Q: What does optB88-vdW//rev-vdW-DF2 give for Mo(CH2CHCH2)Cp(CO)2 adsorbed on Mo(321) precovered with 1.8 (Cp) per nm² (slab cell with a surface area of 1.67 nm²) (remark: the same calculation in rev-vdW-DF2 missed its lab check on clean surfaces; an adsorbate's ring lies on the surface, and has nearly left its metal; it may split as it lands)?
A: The adsorbate binding energy (negative = attractive) is -4.78 eV.

Q: What does r²SCAN on r²SCAN+rVV10 geometries give for one H2O molecule in a-In2O3 (most stable location in one simulation box, center-to-nearest-atom distance in undisturbed glass: 1.82 Å, shortest contact: H···O 1.30 Å) (remark: not checked against measurements; a learned potential made the glass; for the intact gas, which may also react with the glass; a lower site may be missing)?
A: The ΔE_sol (free gas → dissolved state, negative if exothermic) is 0.23 eV.

Task: estimate the r²SCAN+rVV10 result for the etch step XeF2(g) → 2 F (each on 1 In) + Xe (near the surface, with no covalent bond to it) (XeF2 breaking its Xe-F bond) on bare InP(110) (1.47 nm² cell) (remark: not checked against measurements).
Answer: binding energy of the reactant on the surface before reaction (negative if bound) -0.71 eV and reaction energy relative to the separated reactants -3.82 eV

Q: What does HSE06 give for the vacancy-C pair (V_O–C_O) in monoclinic HfO2 (space group P2_1/c) (at O sites with 4 Hf neighbors (average 2.20 Å) and 3 Hf neighbors (average 2.08 Å), spin moment 1 μB in the +3 charge state and 0 μB in the +2 charge state, with the +3 charge state in a metastable structure) (remark: it has rearranged away from the named sites; one charge is never the lowest (negative U); such values missed their lab check)?
A: The Franck–Condon shift d_FC in charge state +3, from the geometry of charge state +2 is 1.03 eV, the HR factor, q = +3, starting at the q = +2 geometry is 36, the energy of the effective phonon mode at charge +3, 1D configuration coordinate for the +3/+2 transition is 23 meV, the Franck–Condon shift d_FC in charge state +2, from the geometry of charge state +3 is 1.04 eV, the HR factor, q = +2, starting at the q = +3 geometry is 35 and the energy of the effective phonon mode at charge +2, 1D configuration coordinate for the +3/+2 transition is 24 meV.

Task: estimate the optB88-vdW//rev-vdW-DF2 result for the reaction HCl* → Cl* + H* on Ni-terminated δ-Ni2Si(100) (axes b < a < c) precovered with 2.9 PF3 per nm² (slab cell with a surface area of 1.05 nm²) (remark: the same calculation in rev-vdW-DF2 missed its lab check on clean surfaces' barriers).
Answer: activation energy from the adsorbed reactant 0.12 eV and reverse activation energy relative to the separately adsorbed products 1.11 eV

Task: estimate the DD-PBE0 on HSE06 geometries result for the S-Al pair (S_Ge–Al_Ge) in Ge (at the measured lattice, charge 0, spin 1/2, about C3v symmetry, nucleus: Ge with 4 Ge at 2.45 Å, 6.1 Å from the atom with the most spin, mean of 6 alike) (remark: the cell is far too small for this state; sensitive to the k-mesh; the isotropic part lacks core polarization).
Answer: isotropic ⁷³Ge hyperfine constant -16.9 MHz and ⁷³Ge axial hyperfine parameter b (defined by A∥ = a + 2b) -0.38 MHz

Q: What does r2SCAN give for polar orthorhombic (Pca21) HfO2 with Ca on 3.12% of the cation sites and Ta on 6.25% of the cation sites (stress-free, one quasi-random Hf29Ta2CaO64 cell, uniform polarization reversal with the polar and spacer layers swapping roles) (remark: not checked against measurements; another path to the same state is lower)?
A: The barrier height for polarization switching is 55.2 meV per formula unit.

Task: estimate the r²SCAN+rVV10//rev-vdW-DF2 result for atomic I adsorbed on Si-terminated tetragonal MoSi2(112) precovered with 6.5 Br per nm² (1.24 nm² cell) (remark: the same calculation in rev-vdW-DF2 missed its lab check on clean surfaces; the surface itself rearranges; the layer has a lower arrangement that the search missed).
Answer: adsorbate binding energy (negative = attractive) -2.31 eV and ΔΔE_ads vs. clean surface (positive = weaker binding) 0.48 eV

Q: What does rev-vdW-DF2//r²SCAN+rVV10 give for the reaction N(surface) + 3 HF(g) → 3 F(surface) + NH3(g) on F-modified GaN(0001) surface (3 F per 4 top Ga) after exchanging 2.9 N per nm² for 3 F each (1.05 nm² slab cell) (remark: not checked against measurements; a rebuilt layer, which a real surface needn't reach; the polar slab has an unscreened field)?
A: The coverage-averaged reaction energy, 0 → this coverage is -2.39 eV and the average reaction energy from 1.9 per nm² to this coverage is -2.51 eV.

Task: estimate the rev-vdW-DF2 result for an ordered monolayer of the alcohol C8H18O (R-OH → RO* + H*, R = octyl, H* on a surface anion) on bare α-Al2O3(1-102) (2.74 molecules per nm², 2 per cell) (remark: this kind of calculation missed its lab check; such tilts were far too large).
Answer: average angle between the molecular tails and the surface normal 63 °

Q: What does r2SCAN give for an Au dopant on a Ga site in GaAs (net spin moment: 2 μB for charge 0, 1 μB for charge -1) (remark: the spin is unsure; such barriers missed their lab check, and real ones can be far lower)?
A: The Marcus activation energy for electron capture by the defect in charge state 0 is 0.88 eV and the Marcus-theory energy barrier to hole capture, initial charge -1 is 0.16 eV.

Q: What does rev-vdW-DF2//r²SCAN+rVV10 give for N2H4(ads) on bare β-phase Si3N4(0001) (0.67 intact molecules per nm²) (remark: not checked against measurements; the surface is metastable, as it has a lower form)?
A: The electronic adsorption energy ΔE_ads, exothermic negative is -2.84 eV.

Task: estimate the r²SCAN+rVV10 result for non-centrosymmetric orthorhombic Pca21 Hf0.5Zr0.5O2 with Se on 1.56% of the anion positions (stress-free, one Hf16Zr16O63Se SQS, homogeneous ferroelectric reversal along the tetragonal-mediated path) (remark: not checked against measurements; the tetragonal structure is distorted).
Answer: barrier height for polarization switching 71.7 meV per formula unit, E_reversed − E_initial (dopants fixed in place) 4.2 meV per formula unit and P_s along c (ΔP/2) 54.5 μC/cm²

Task: estimate the r²SCAN+rVV10//rev-vdW-DF2 result for the decomposition of surface-bound N2H4 to surface-bound NH2NH and H on Ir(111) with 7.8 coadsorbed F atoms per nm² (slab cell with a surface area of 1.03 nm²) (remark: not checked against measurements).
Answer: ΔE of reaction with adsorbates at infinite separation 0.75 eV

Task: estimate the rev-vdW-DF2 result for hydrogen loss from adsorbed (CH3)3CNH2 ((CH3)3CNH2* → CH3C(CH2)(CH3)NH2* + H*) on the Rh(111) slab carrying 1.9 preadsorbed C5H4Me groups per nm² (slab cell with a surface area of 1.57 nm²) (remark: this method missed its lab check on clean surfaces' barriers; any barrier to entering the layer is left out).
Answer: E_a,app (from the gas-phase reactant) -0.41 eV

Q: What does HSE06 give for a Ce dopant on an Al site in YAG (Y3Al5O12) (space group Ia-3d) (site 16a, first coordination shell 6 × O, average site–O distance 1.92 Å)?
A: The nearest-neighbor Ce-O distance (charge state +1) is 2.17 Å, the Ce displacement from the ideal lattice site, charge state +1 is 0.01 Å, the nearest-neighbor Ce-O distance (charge state 0) is 2.26 Å, the Ce displacement from the ideal lattice site, charge state 0 is 0.00 Å, the nearest-neighbor Ce-O distance (charge state -1) is 2.26 Å and the Ce displacement from the ideal lattice site, charge state -1 is 0.08 Å.

Q: What does r²SCAN with a full core hole give for an O atom (neighbours Ga at 1.84 Å (which has 4 O), Ga at 1.90 Å (5 O), In at 2.11 Å (5 O); 2.9 Å from the defect) at an O vacancy (charge +2; the missing O was bonded to 2 Ga and 1 Zn; nearest metals Ga at 1.9 Å, Zn at 2.6 Å, Ga at 2.6 Å, Ga at 3.3 Å and Zn at 3.4 Å) in amorphous InGaZnO_x (In/Ga/Zn molar ratio 1/3/2) (broadening width 1 eV, energies corrected to reproduce the experimental peak in ZnO) (remark: such values missed their lab check; a learned potential made the glass)?
A: The leading-edge position of the O K-edge XAS at σ_abs = 0.25 Mb is 532.22 eV, the absorption-weighted mean photon energy ⟨E⟩ at the O K edge from 528 to 548 eV is 538.64 eV, the location of the 1st of 5 maxima in the O K-edge absorption cross-section is 533.9 eV, the O K-edge photoabsorption peak location (no. 2 of 5) is 536.5 eV, the E_peak (O K-edge absorption, peak 3 of 5) is 539.8 eV and the energy of the 4th of 5 peaks in the oxygen K-edge X-ray absorption spectrum is 542.3 eV.

Q: What does optB86b-vdW give for a two-layer SnSSe on SnS2 heterostructure in the AbC AcB stacking, with Se-Sn-S sequence from the bottom in the top layer (stacking written from the bottom layer up, anion sites capitalized, lattice mismatch fully accommodated by strain) (remark: not checked against measurements; sensitive to the choice of valence shells)?
A: The d_int (distance between the layers' facing atomic planes) is 2.959 Å.

Q: What does HSE06 give for a Ti dopant on a Ga site in ordered Ga0.75Al0.25P (space group P-43m) (ordered structure, atoms exchanged with the bulk elements) (remark: a hybrid suits this metal reservoir poorly; not checked against measurements)?
A: The defect formation energy with E_F halfway between the VBM and CBM is 0.26 eV, the defect charge state q (E_F at midgap) is 0.00 e, the formation energy in the +1 charge state with the Fermi level at the valence band maximum is -0.40 eV, the formation energy in the 0 charge state with the Fermi level at the valence band maximum is 0.26 eV and the formation energy in the -1 charge state with the Fermi level at the valence band maximum is 1.98 eV.

Task: estimate the ωB97M-V/C-PCM//B3LYP-D4 result for water-induced rupture of the Ge–Ge bond in the model germanium cluster GeH2(OH)-GeH3 with the aid of NH3 in aqueous medium (plus 3 explicit H2O, etchant conc. 1 M, proceeding associatively) (remark: this method missed its lab check; ωB97M-V's barriers for Ge and SiGe are far above those from measured etch rates).
Answer: Gibbs free energy barrier at 25 °C (largest rise from the reactants or any preceding minimum) 114.6 kJ mol⁻¹ and log10 of the Eyring rate constant per bond (s⁻¹) at 25 °C and 1 M etchant -7.3

Q: What does PBE0-D3(BJ)/SMD//B3LYP-D4 give for the aqueous cleavage of the Si-O bond of Si(SiH3)3-OH (a cluster model of silicon) by F⁻ (plus 3 explicit H2O, etchant conc. 1 M, proceeding associatively) (remark: this method missed its lab check; rough, as its top isn't a saddle)?
A: The log10 of the Eyring rate constant per bond (s⁻¹) at 25 °C and 1 M etchant is -2.5.

Q: What does RPBE give for in-plane Zr diffusion along the coincidence interface between Cu(111) and Si-terminated 3C-SiC(111) (periodic interface cell with 13:9 surface cells, 13.9° between the lattices, SiC strain -1.4% × -1.4%) (remark: the same calculation in r2SCAN missed its lab check; an idealized interface; may depend on the cell's width)?
A: The relative stability of the Zr_Cu–V_Cu pair (energy above the most stable Zr state there) is 0.62 eV.

Task: estimate the harmonic transition-state theory on rev-vdW-DF2 result for the decomposition of surface-bound SiH3Cl to surface-bound SiH3 and Cl on Si-terminated PtSi(011) (b < a < c) bearing an Pt precoverage of 17.7 per nm² (slab cell with a surface area of 1.58 nm²) (remark: this method missed its lab check on clean surfaces' barriers; the path may rise further; only an estimate, as no saddle converged; further bonds break past the saddle).
Answer: log₁₀ of the surface reaction probability per collision from the gas phase at 300 °C 0.0

Task: estimate the optB86b-vdW on r²SCAN geometries result for Nb diffusion via vacancies in Ti3SiC2 (space group P6_3/mmc) (replacing silicon, with a silicon-site vacancy as its partner) (remark: the same calculation in r2SCAN missed its lab check).
Answer: activation energy of diffusion at a fixed vacancy concentration 1.04 eV